RhAg8 in I4/mmm | PBEsol | DOS within ~0.4 eV of EF: 0.446 states/eV per atom | Hill-averaged shear modulus GH: 37.72 GPa | E_Hill: 103.3 GPa | elastic stiffness constant C11: 201.2 GPa | elastic stiffness constant C12: 79.79 GPa | elastic stiffness constant C13: 115.8 GPa
VMo2TaS8 in Imm2, neutral sulfur vacancy defect (Va_{S}) (site 3 of 4), 24-atom host supercell | r2SCAN+D3(BJ) | DOS within ~0.4 eV of EF: 0.233 states/eV per atom | near-EF spin polarization: -33.64 % | total spin magnetic moment of the cell: 3.714 μ_B | maximum spin magnetic moment on a single atom: 1.236 μ_B
ordered Ta0.6Nb0.4N in P-6m2, neutral niobium vacancy defect (Vac_{Nb}), 40-atom host supercell | r2SCAN | DOS within ~0.4 eV of EF: 0.192 states/eV per atom
MnFe2Co2 in P-1 | PBEsol | DOS within ~0.4 eV of EF: 1.117 states/eV per atom | near-EF spin polarization: 5.46 % | maximum spin magnetic moment on a single atom: 2.491 μ_B | ΔH_mix relative to MnFe4 (C2/m) and MnCo4 (C2/m): -14.74 meV atom⁻¹
CaYS2 in R-3m, tantalum substitutional on calcium (Ta_{Ca}), 1 out of 7 | r2SCAN+rVV10 | DOS within ~0.4 eV of EF: 0.306 states/eV per atom
PdGeTe in P213 | rev-vdW-DF2 | DOS within ~0.4 eV of EF: 0.332 states/eV per atom
GaGe2Sb in I-42d, neutral germanium vacancy defect (Vac_{Ge}), 32-atom host supercell | WC | DOS within ~0.4 eV of EF: 0.088 states/eV per atom
Pt7Ag5 in P2/m | r2SCAN | DOS within ~0.4 eV of EF: 0.783 states/eV per atom